Simulation summary

HSE06 gives Ag2HgSnSe2Te2 (space group C2) a conduction-band effective mass of 0.05 m0. r2SCAN predicts that tetragonal HfNi4S4 (space group I-42m) ((110) biaxial strain, ε = +0.5%) has a density of states within about 0.2 eV of the Fermi energy of 0.843 states/eV per atom, an E(ε) − E(0) of 0.341 meV atom⁻¹ and an average in-plane stress (tensile positive) of 0.645 GPa. WC predicts that rhombohedral Rb2KAu3Bi2 (space group R-3m) has a conduction-band effective mass of 0.39 m0. HSE12s predicts that A15 elemental tantalum has a density of states within about 0.2 eV of the Fermi energy of 0.438 states/eV per atom. r2SCAN predicts that triclinic InGaB2As4 (space group P1) ((001) biaxial strain, ε = +0.75%) has a calculated smallest direct gap of 0.398 eV. MACE-MPA-0 (machine-learned potential) gives hexagonal Hf3RhMn2Al3 (space group P-62m) (remark: doubtful: it relaxed to a cell whose proportions differ from the given one's by over 8%) an elastic stiffness coefficient c44 of 80.14 GPa, a νH of 0.310, a polycrystalline longitudinal elastic wave velocity vl of 4.391 km/s, a polycrystalline transverse sound velocity of 2.302 km/s and a Debye temperature derived from elastic moduli of 302.1 K. HSE06 predicts that tetragonal CoNi5In2 (space group I4/mmm) (remark: doubtful: it relaxed to a cell whose proportions differ from the given one's by over 8%) has an enthalpy of formation of -0.1 eV per atom. GAM gives tetragonal URuSn5 (space group P4/mmm) a density of states within about 0.2 eV of the Fermi energy of 1.598 states/eV per atom and a maximum local spin moment of 0.076 Bohr magnetons.